chromium gallium carbide MAX phase, Pd_{Ga} defect, 1/8 substitution | rMS-RPBEl | density of states within about 0.4 eV of the Fermi energy: 0.794 states/eV per atom
WV3 [Fm-3m], neutral vanadium-on-W antisite, 32-atom supercell | r2SCAN+SOC (remark: doubtful: the average over energy may be far from the value at the Fermi level itself, and can even change the other way) | density of states within about 0.4 eV of the Fermi energy: 1.350 states/eV per atom
Zr8CO3 [C2/m], neutral C_{i} defect, 36-atom supercell | GGA-PBEsol | density of states within about 0.4 eV of the Fermi energy: 0.568 states/eV per atom
Al9Cu4Pt2 [R3], Au_{Pt} defect (site 2 of 2), 1/4 substitution | WC | density of states within about 0.4 eV of the Fermi energy: 0.243 states/eV per atom
Al2WV3C2 [P3m1], Mn_{V} defect (site 3 of 3), 1/12 substitution | r2SCAN+rVV10 | density of states within about 0.4 eV of the Fermi energy: 0.531 states/eV per atom | spin polarization near the Fermi level: -1.83 % | maximum local spin moment: 2.753 Bohr magnetons
Sn3NiPd2Sc3 [P-62m], neutral Sc_{i} defect, 27-atom supercell | vdW-DF-C09 | density of states within about 0.4 eV of the Fermi energy: 0.498 states/eV per atom
SnHfNb2S8 [P2/m], neutral S vacancy (next to 1 Hf and 2 Nb), 24-atom cell | LDA | density of states within about 0.4 eV of the Fermi energy: 0.413 states/eV per atom
NiYbC2 [Amm2], neutral v_{C} defect, 32-atom supercell | r²SCAN (remark: 4f moments left out) | density of states within about 0.4 eV of the Fermi energy: 0.158 states/eV per atom | total spin magnetic moment of the cell: 0.001 Bohr magnetons | maximum local spin moment: 0.000 Bohr magnetons
BiCu7O12 [Im-3] | rVV10 | density of states within about 0.4 eV of the Fermi energy: 0.467 states/eV per atom
TaSi2 [P3112], Al substituting for Ta, 1 in 9 | GGA-PBEsol (remark: doubtful: the average over energy may be far from the value at the Fermi level itself, and can even change the other way) | density of states within about 0.4 eV of the Fermi energy: 0.290 states/eV per atom
B2 AlIr, As_{Ir} defect, 1/16 substitution | HSE06 | density of states within about 0.4 eV of the Fermi energy: 0.186 states/eV per atom
VTi [P4/nmm], Nb_{Ti} defect, 1/16 substitution | HSE06 | density of states within about 0.4 eV of the Fermi energy: 0.923 states/eV per atom
Sn2Ni8Sb [Immm], neutral v_{Ni} defect (10-fold site), 33-atom supercell | r2SCAN+rVV10 | density of states within about 0.4 eV of the Fermi energy: 0.755 states/eV per atom
AuScSi [P-6m2] | GGA-PBEsol (remark: doubtful: the average over energy may be far from the value at the Fermi level itself, and can even change the other way) | density of states within about 0.4 eV of the Fermi energy: 0.370 states/eV per atom
CdO [Fm-3m], Er substituting for Cd, 1 in 16 | AM05+U | density of states within about 0.4 eV of the Fermi energy: 0.049 states/eV per atom | spin polarization near the Fermi level: -22.67 % | total spin magnetic moment of the cell: 2.97 Bohr magnetons | maximum local spin moment: 2.922 Bohr magnetons
InTe (indium(II) telluride) [Fm-3m], Pb_{In} defect, 1/16 substitution | GGA-PBEsol | density of states within about 0.4 eV of the Fermi energy: 0.431 states/eV per atom
Ca2LaCu4Ga2 [C2/m] | GGA-PBEsol | density of states within about 0.4 eV of the Fermi energy: 0.593 states/eV per atom
Ni3Mg2B [R-3m], neutral Ni_{Mg} defect, 24-atom supercell | GGA-PBEsol | density of states within about 0.4 eV of the Fermi energy: 0.593 states/eV per atom
Bi2YLa [R-3m], neutral Y_{La} defect, 28-atom supercell | GGA-PBEsol | density of states within about 0.4 eV of the Fermi energy: 0.188 states/eV per atom
BiLa3O [R-3m] | r2SCAN+rVV10 | density of states within about 0.4 eV of the Fermi energy: 1.008 states/eV per atom
Rh2Si [Pnma], Sn_{Si} defect, 1/8 substitution | HSE06 | density of states within about 0.4 eV of the Fermi energy: 0.475 states/eV per atom
Al8CoZr2 [P4/mmm] | HSE06 | density of states within about 0.4 eV of the Fermi energy: 0.282 states/eV per atom
ZnPd4Y2Si3 [P-4m2], neutral v_{Si} defect (5-fold site), 30-atom supercell | HSE06 | density of states within about 0.4 eV of the Fermi energy: 0.405 states/eV per atom
SnGeSe3 [P-31m] | optB88-vdW | density of states within about 0.4 eV of the Fermi energy: 0.363 states/eV per atom
Zn5Au2Ir [C2/m], neutral v_{Zn} defect (next to 4 Ir and 8 Zn), 32-atom supercell | GGA-PBEsol | density of states within about 0.4 eV of the Fermi energy: 0.277 states/eV per atom
TaTi3N [Pm-3m], neutral v_{N} defect, 40-atom supercell | WC | density of states within about 0.4 eV of the Fermi energy: 0.761 states/eV per atom
B2 CuPd, Ru_{Cu} defect, 1/16 substitution | r²SCAN | density of states within about 0.4 eV of the Fermi energy: 0.643 states/eV per atom | spin polarization near the Fermi level: -8.51 % | total spin magnetic moment of the cell: 4.194 Bohr magnetons | maximum local spin moment: 2.402 Bohr magnetons
RuRh2 [I4/mmm], neutral Rh vacancy, 27-atom cell | r²SCAN | density of states within about 0.4 eV of the Fermi energy: 1.096 states/eV per atom
Sc8AsP3Sb4 [I4/mmm] | HSE06 | density of states within about 0.4 eV of the Fermi energy: 0.100 states/eV per atom | mixing energy relative to Sc2AsSb and Sc2PSb in the P4/mmm structure: -0.381 meV per atom
IrZr3Hf3Sb2 [P31m], neutral Zr_{Hf} defect, 27-atom supercell | GGA-PBEsol | density of states within about 0.4 eV of the Fermi energy: 0.743 states/eV per atom
A15 CoV3, Ca_{V} defect, 1/24 substitution | BEEF-vdW | density of states within about 0.4 eV of the Fermi energy: 1.090 states/eV per atom
In3Au3Sb [R-3], Cd_{In} defect, 1/12 substitution | vdW-DF-C09 (remark: doubtful) | density of states within about 0.4 eV of the Fermi energy: 0.348 states/eV per atom